Computed values

Si2CN4 (space group Aea2), Ce on C's site
functional: HSE06
remark: this charge state isn't settled
nearest-neighbour Ce–N distance, charge state 0: 1.92 Å
displacement of Ce from the lattice site in charge state 0: 1.56 Å
nearest-neighbour Ce–N distance, charge state -1: 2.04 Å
displacement of Ce from the lattice site in charge state -1: 1.76 Å
nearest-neighbour Ce–N distance, charge state -2: 2.08 Å
displacement of Ce from the lattice site in charge state -2: 1.83 Å